Calculated properties

According to r2SCAN+rVV10, Cl₆PRb (C2/c, No. 15) has an E_f of -1.20 eV per atom.
According to r2SCAN+rVV10, Ba₂GaMnTe₅ (Cmc2₁, No. 36) has an E_f of -1.14 eV per atom.
At the r2SCAN+rVV10 level, Ag₃Br₆F₂Pt (C2/m, No. 12) shows an E_f of -0.60 eV per atom.
According to r²SCAN, AlFe₂Zr₂ (Immm, No. 71) has an E_f of -0.19 eV per atom.
At the r²SCAN level, CoSe₁₀Ti₅ (P-1, No. 2) shows an E_f of -1.22 eV per atom.
According to r²SCAN, O₆Rb₂Sr₂W (C2/m, No. 12) has an E_f of -2.52 eV per atom.
At the r²SCAN level, Ir₅Ru (P4/mmm, No. 123) shows an E_f of -0.02 eV per atom.
According to r²SCAN, Cu₄Rb₂S₉Y₄ (C2/m, No. 12) has an E_f of -1.65 eV per atom.
At the r2SCAN+rVV10 level, CsInNbCl6 (C2/c) shows an E_f of -1.64 eV per atom.
At the r²SCAN level, AmAu₄ (I4/mmm, No. 139) shows an E_f of -0.47 eV per atom.
At the r²SCAN level, As₄PdPt₃Sr₂ (P-4m2, No. 115) shows an E_f of -0.86 eV per atom.
According to r²SCAN, In₃Nb₁₂Ru (Pmmm, No. 47) has an E_f of -0.11 eV per atom.
At the r²SCAN level, B₂CaGa₂O₇ (R32, No. 155) shows an E_f of -2.53 eV per atom.
According to r²SCAN, Hf2Fe2RhIrAl2 (P-4m2) has an E_f of -0.69 eV per atom.
At the r2SCAN+rVV10 level, C₁₀H₁₈F₆N₄Si (P2₁/c, No. 14) shows an E_f of -0.72 eV per atom.
At the r²SCAN level, Cu₃Li₃MnO₈ (R-3m, No. 166) shows an E_f of -1.41 eV per atom.